Cd₂SeTe (R3̄m); GGA-PBE; mass density 6.900 g/cm³; average distance from each atom to its closest neighbor 2.928 Å; cell parameter a 4.163 Å; lattice constant c 20.76 Å; mean distance d_avg of the 6 nearest atoms from the Cd site 2.963 Å
ZrPtS2Se2 (P3m1); PBE+D3(BJ); mass density 6.420 g/cm³; average distance from each atom to its closest neighbor 2.537 Å; cell parameter a 3.676 Å; lattice constant c 11.24 Å; mean distance d_avg of the 6 nearest atoms from the Zr site 2.568 Å
LiMg₂Ge (Fm3̄m); GGA-PBE; mass density 2.781 g/cm³; average distance from each atom to its closest neighbor 2.918 Å; cell parameter a 6.740 Å; mean distance d_avg of the 8 nearest atoms from the Mg site 2.918 Å
FeVS₂Se₂ (P6̄m2); rVV10; mass density 4.903 g/cm³; average distance from each atom to its closest neighbor 2.410 Å; cell parameter a 3.263 Å; lattice constant c 12.08 Å; mean distance d_avg of the 6 nearest atoms from the V site 2.391 Å
SiC (Pmma); LDA; mass density 3.191 g/cm³; average distance from each atom to its closest neighbor 1.747 Å; cell parameter a 2.596 Å; unit cell dimension b 3.385 Å; lattice constant c 4.749 Å; mean distance d_avg of the 4 nearest atoms from the C site 1.747 Å; vs experiment: SiC (phase not stated): density = 3180 kg/m³
ZrW₂N₃ (I4/mmm); r²SCAN; mass density 12.94 g/cm³; average distance from each atom to its closest neighbor 2.139 Å; cell parameter a 3.118 Å; lattice constant c 13.22 Å; mean distance d_avg of the 6 nearest atoms from the W site 2.189 Å
γ′-Fe₄C (Pm3̄m), +2% biaxial strain in the (001) plane; GGA-PBE; mass density 7.190 g/cm³; average distance from each atom to its closest neighbor 2.039 Å; minimum first-shell distance around Fe 1.848 Å; distance from iron to the furthest atom in its first coordination sphere 2.712 Å; out-of-plane strain normal to (001) -1.706 %
NbGe2 (I4/mmm), started as MoSi2 type; GGA-PBE; mass density 7.993 g/cm³; average distance from each atom to its closest neighbor 2.780 Å; cell parameter a 3.398 Å; lattice constant c 8.568 Å; minimum distance from Nb to any other atom 2.780 Å; vs experiment: NbGe2 (CrSi2 type, P6222): density = 8.295 g/cm³ (X-ray density)
YAlO3 (R-3); LDA; mass density 4.979 g/cm³; average distance from each atom to its closest neighbor 1.951 Å; cell parameter a 5.168 Å; lattice constant c 14.18 Å; mean distance d_avg of the 6 nearest atoms from the Y site 2.255 Å; vs experiment: YAlO3 (orthorhombic perovskite, Pnma): density = 5.35 g/cm³
CdSn₃O₄ (P4mm); rev-vdW-DF2; mass density 6.127 g/cm³; average distance from each atom to its closest neighbor 2.230 Å; cell parameter a 3.920 Å; lattice constant c 9.393 Å; mean distance d_avg of the 4 nearest atoms from the Cd site 2.206 Å
CuCr₄VS₈ (F4̄3m), +3% biaxial strain in the (001) plane; GGA-PBE (remark: not the ground state); mass density 3.784 g/cm³; average distance from each atom to its closest neighbor 2.347 Å; minimum first-shell distance around Cr 2.367 Å; distance from chromium to the furthest atom in its first coordination sphere 2.486 Å; out-of-plane strain normal to (001) -3.112 %
SrSnO₂ (Cmc2₁); rVV10; mass density 5.638 g/cm³; average distance from each atom to its closest neighbor 2.241 Å; cell parameter a 5.063 Å; unit cell dimension b 5.219 Å; mean distance d_avg of the 4 nearest atoms from the Sr site 2.580 Å
Mn₃Co₂PtGe₆ (Cmmm); GGA-PBEsol; mass density 8.643 g/cm³; average distance from each atom to its closest neighbor 2.458 Å; cell parameter a 5.074 Å; unit cell dimension b 8.727 Å; lattice constant c 7.928 Å; mean distance d_avg of the 10 nearest atoms from the Pt site 2.532 Å
Mo₃Co₂Ni (Cmmm); GGA-PBEsol; mass density 10.22 g/cm³; average distance from each atom to its closest neighbor 2.601 Å; cell parameter a 3.699 Å; unit cell dimension b 11.07 Å; lattice constant c 3.684 Å; mean distance d_avg of the 14 nearest atoms from the Mo site 2.763 Å
perovskite NaMoO₃; LDA; mass density 4.994 g/cm³; average distance from each atom to its closest neighbor 2.065 Å; cell parameter a 3.815 Å; mean distance d_avg of the 6 nearest atoms from the Mo site 1.907 Å
WTaO₄ (Pmn2₁), at 12 GPa; GGA-PBEsol; mass density 11.19 g/cm³; average distance from each atom to its closest neighbor 1.971 Å; minimum distance from W to any other atom 1.971 Å